* Ba2CePaO6 (Fm-3m): r2SCAN electron DOS effective mass 24 m_0, effective density of states for electrons at T = 300 K 3e+21 cm⁻³, CB1–CB2 separation within the CBM spin channel 0.26 eV, absolute energy difference between the majority- and minority-spin conduction band edges 0.06 eV, m_h* (DOS) 31 m_0, effective DOS N_v (T = 300 K) 4.3e+21 cm⁻³
* monoclinic AlHSe2 (No. 6): r2SCAN+rVV10 electron DOS effective mass 1.4 m_0, effective density of states for electrons at T = 300 K 4.2e+19 cm⁻³, spacing of the two lowest CBs 0.05 eV, hole eff. mass 1.1 m_0, m_h* (DOS) 1.7 m_0, effective DOS N_v (T = 300 K) 5.5e+19 cm⁻³
* orthorhombic Se4TiV2 (No. 43): r2SCAN electron DOS effective mass 3.3 m_0, effective density of states for electrons at T = 300 K 1.5e+20 cm⁻³, CB1–CB2 separation within the CBM spin channel 0.04 eV, hole eff. mass 2.3 m_0, m_h* (DOS) 4.6 m_0, effective DOS N_v (T = 300 K) 2.5e+20 cm⁻³
* BiAuS2 (Pm): r2SCAN+rVV10 electron DOS effective mass 0.50 m_0, effective density of states for electrons at T = 300 K 8.9e+18 cm⁻³, spacing of the two lowest CBs 0.70 eV, hole eff. mass 1.0 m_0, m_h* (DOS) 4.7 m_0, effective DOS N_v (T = 300 K) 2.5e+20 cm⁻³
* monoclinic CdLa2O6Rh (No. 14): r2SCAN electron DOS effective mass 7.7 m_0, effective density of states for electrons at T = 300 K 5.3e+20 cm⁻³, CB1–CB2 separation within the CBM spin channel 0.00 eV, absolute energy difference between the majority- and minority-spin conduction band edges 1.67 eV, hole eff. mass 3.2 m_0, m_h* (DOS) 1.9 m_0
* monoclinic Ce2Se6Tl2U (No. 12): r2SCAN+rVV10 electron DOS effective mass 15 m_0, effective density of states for electrons at T = 300 K 1.4e+21 cm⁻³, CB1–CB2 separation within the CBM spin channel 0.15 eV, m_h* (DOS) 24 m_0, effective DOS N_v (T = 300 K) 3e+21 cm⁻³, valence-band separation E_v1 − E_v2 within the VBM spin channel 0.01 eV
* Sr3LaRhO6 (R-3c): r2SCAN electron DOS effective mass 12 m_0, effective density of states for electrons at T = 300 K 1e+21 cm⁻³, spacing of the two lowest CBs 0.00 eV, hole eff. mass 3.6 m_0, m_h* (DOS) 7.0 m_0, effective DOS N_v (T = 300 K) 4.6e+20 cm⁻³
* C9H9ClN4O (P-1): r2SCAN+rVV10 electron DOS effective mass 4.1 m_0, effective density of states for electrons at T = 300 K 2.1e+20 cm⁻³, spacing of the two lowest CBs 0.12 eV, hole eff. mass 9.1 m_0, m_h* (DOS) 13 m_0, effective DOS N_v (T = 300 K) 1.2e+21 cm⁻³
* monoclinic Br6NiTlV (No. 5): r2SCAN+U+rVV10 electron DOS effective mass 8.1 m_0, effective density of states for electrons at T = 300 K 5.8e+20 cm⁻³, CB1–CB2 separation within the CBM spin channel 1.08 eV, hole eff. mass 2.9 m_0, m_h* (DOS) 4.7 m_0, effective DOS N_v (T = 300 K) 2.6e+20 cm⁻³
* Rb2KPuBr6 (P21/c): r2SCAN+rVV10 electron DOS effective mass 20 m_0, effective density of states for electrons at T = 300 K 2.3e+21 cm⁻³, CB1–CB2 separation within the CBM spin channel 0.00 eV, absolute energy difference between the majority- and minority-spin conduction band edges 1.67 eV, m_h* (DOS) 22 m_0, effective DOS N_v (T = 300 K) 2.6e+21 cm⁻³
* monoclinic CdCl5RbSr (No. 15): r2SCAN+rVV10 electron DOS effective mass 0.54 m_0, effective density of states for electrons at T = 300 K 9.8e+18 cm⁻³, spacing of the two lowest CBs 0.88 eV, hole eff. mass 7.5 m_0, m_h* (DOS) 6.0 m_0, effective DOS N_v (T = 300 K) 3.6e+20 cm⁻³
* Ba2YTaS6 (R-3m): r2SCAN+rVV10 electron DOS effective mass 0.37 m_0, effective density of states for electrons at T = 300 K 5.7e+18 cm⁻³, spacing of the two lowest CBs 0.45 eV, hole eff. mass 0.91 m_0, m_h* (DOS) 1.0 m_0, effective DOS N_v (T = 300 K) 2.5e+19 cm⁻³
* monoclinic CaCsS4Ta (No. 11): r2SCAN+rVV10 electron DOS effective mass 2.3 m_0, effective density of states for electrons at T = 300 K 8.9e+19 cm⁻³, spacing of the two lowest CBs 0.24 eV, hole eff. mass 1.5 m_0, m_h* (DOS) 3.5 m_0, effective DOS N_v (T = 300 K) 1.6e+20 cm⁻³
* SrCaMgSbP (Cmc21): r2SCAN+rVV10 electron DOS effective mass 0.51 m_0, effective density of states for electrons at T = 300 K 9.1e+18 cm⁻³, spacing of the two lowest CBs 0.81 eV, hole eff. mass 0.62 m_0, m_h* (DOS) 0.96 m_0, effective DOS N_v (T = 300 K) 2.3e+19 cm⁻³
* C6H8MnN2O4S (Cmcm): r2SCAN+rVV10 electron DOS effective mass 8.3 m_0, effective density of states for electrons at T = 300 K 6e+20 cm⁻³, CB1–CB2 separation within the CBM spin channel 0.00 eV, hole eff. mass 6.4 m_0, m_h* (DOS) 5.2 m_0, effective DOS N_v (T = 300 K) 2.9e+20 cm⁻³
* rhombohedral CeI2O (No. 160): r2SCAN+rVV10 electron DOS effective mass 44 m_0, effective density of states for electrons at T = 300 K 7.4e+21 cm⁻³, spacing of the two lowest CBs 0.08 eV, hole eff. mass 0.81 m_0, m_h* (DOS) 1.5 m_0, effective DOS N_v (T = 300 K) 4.8e+19 cm⁻³
* triclinic C10H22Br2N4O2 (No. 2): r2SCAN+rVV10 electron DOS effective mass 7.3 m_0, effective density of states for electrons at T = 300 K 5e+20 cm⁻³, spacing of the two lowest CBs 0.09 eV, hole eff. mass 20 m_0, m_h* (DOS) 15 m_0, effective DOS N_v (T = 300 K) 1.5e+21 cm⁻³
* MgV4O10 (Amm2): r2SCAN+U electron DOS effective mass 9.3 m_0, effective density of states for electrons at T = 300 K 7.1e+20 cm⁻³, CB1–CB2 separation within the CBM spin channel 0.40 eV, hole eff. mass 12 m_0, m_h* (DOS) 12 m_0, effective DOS N_v (T = 300 K) 9.9e+20 cm⁻³
* Rb2CuAuF6 (I4/mmm): r2SCAN electron DOS effective mass 4.0 m_0, effective density of states for electrons at T = 300 K 2e+20 cm⁻³, CB1–CB2 separation within the CBM spin channel 0.33 eV, hole eff. mass 1.1 m_0, m_h* (DOS) 1.1 m_0, effective DOS N_v (T = 300 K) 2.9e+19 cm⁻³
* Mg4P6ON12 (I-43m): r2SCAN electron DOS effective mass 0.62 m_0, effective density of states for electrons at T = 300 K 1.2e+19 cm⁻³, spacing of the two lowest CBs 1.20 eV, hole eff. mass 3.8 m_0, m_h* (DOS) 12 m_0, effective DOS N_v (T = 300 K) 1.1e+21 cm⁻³
* tetragonal CoMg30O32Sn (No. 123): r2SCAN+U electron DOS effective mass 13 m_0, effective density of states for electrons at T = 300 K 1.2e+21 cm⁻³, CB1–CB2 separation within the CBM spin channel 0.84 eV, hole eff. mass 4.4 m_0, m_h* (DOS) 6.2 m_0, effective DOS N_v (T = 300 K) 3.8e+20 cm⁻³
* ZnFe2(AsO4)2(OH)2 (P21/c): r2SCAN+U electron DOS effective mass 27 m_0, effective density of states for electrons at T = 300 K 3.4e+21 cm⁻³, CB1–CB2 separation within the CBM spin channel 0.00 eV, hole eff. mass 8.2 m_0, m_h* (DOS) 11 m_0, effective DOS N_v (T = 300 K) 8.6e+20 cm⁻³
* tetragonal CsMg2P3Zn2 (No. 115): r2SCAN electron DOS effective mass 0.37 m_0, effective density of states for electrons at T = 300 K 5.7e+18 cm⁻³, spacing of the two lowest CBs 1.08 eV, hole eff. mass 1.3 m_0, m_h* (DOS) 2.6 m_0, effective DOS N_v (T = 300 K) 1.1e+20 cm⁻³
* orthorhombic CsKS (No. 62): r2SCAN+rVV10 electron DOS effective mass 0.31 m_0, effective density of states for electrons at T = 300 K 4.4e+18 cm⁻³, spacing of the two lowest CBs 0.25 eV, hole eff. mass 3.9 m_0, m_h* (DOS) 5.2 m_0, effective DOS N_v (T = 300 K) 3e+20 cm⁻³